Computed values

compound; space group; system; theory; result
BaPbZrSnO6; P4mm; at 5 GPa; r²SCAN; "cell length a 4.117 Å; c lattice constant 8.195 Å; ρ_calc 7.775 g cm⁻³; mean nearest-neighbour distance 2.185 Å; mean bond length between the Sn site and its 6 nearest neighbours 2.044 Å"
ordered Ge0.125Si0.875; R3, No. 146; -0.5% biaxial strain in the (0001) plane; GGA-PBEsol; "cell length a 9.364 Å; c lattice constant 5.765 Å; ρ_calc 3.064 g cm⁻³; mean nearest-neighbour distance 2.352 Å; minimum first-shell distance around Si 2.339 Å; longest Si bond length in the first coordination shell 2.418 Å"